First-principles data

Task: estimate the r2SCAN+rVV10 result for Ga4SnSb2Se (space group I-42m).
Answer: magnetization M 0.00 μ_B/atom

Task: estimate the r²SCAN result for ordered Ta0.5Nb0.5Ni3 (space group Pmm2).
Answer: magnetization M 0.00 μ_B/atom

Q: What does r²SCAN give for ZnAu2O2 (space group P4_12_12)?
A: The magnetization M is 0.00 μ_B/atom.

Task: estimate the r²SCAN result for ordered In0.5Ga0.5F3 (space group Fm-3m).
Answer: magnetization M 0.00 μ_B/atom

Task: estimate the r2SCAN+rVV10 result for Si3O6S (space group Cmm2).
Answer: magnetization M 0.00 μ_B/atom

Task: estimate the HSE06 result for GeBO3 (space group R-3).
Answer: magnetization M 0.00 μ_B/atom

Q: What does r2SCAN+U give for ilmenite-type ZnMnO3?
A: The magnetization M is 0.60 μ_B/atom.

Task: estimate the r²SCAN result for MgHfAgB3 (space group R-3m).
Answer: magnetization M 0.00 μ_B/atom

Q: What does r2SCAN+D4 give for Cd2Te3Br4 (space group P-3m1)?
A: The magnetization M is 0.00 μ_B/atom.

Task: estimate the r²SCAN result for Y2Al2C3 (space group R-3m).
Answer: magnetization M 0.00 μ_B/atom

Task: estimate the r2SCAN+rVV10 result for ordered In0.875Ga0.125P (space group F-43m).
Answer: magnetization M 0.00 μ_B/atom

Task: estimate the r2SCAN+U result for FeGaF5 (space group C2/m).
Answer: magnetization M 0.00 μ_B/atom

Q: What does r²SCAN give for LiSc2MgZn2Ga4Al14 (space group P4mm)?
A: The magnetization M is 0.00 μ_B/atom.

Task: estimate the r²SCAN result for Mg3BiN (space group P6_3/mmc) (remark: the magnetic order is undecided).
Answer: magnetization M 0.01 μ_B/atom

Task: estimate the r²SCAN result for Y3InTe6 (space group I4_1/amd).
Answer: magnetization M 0.00 μ_B/atom

Q: What does r²SCAN give for La6Ir2O (space group P21/c)?
A: The magnetization M is 0.00 μ_B/atom.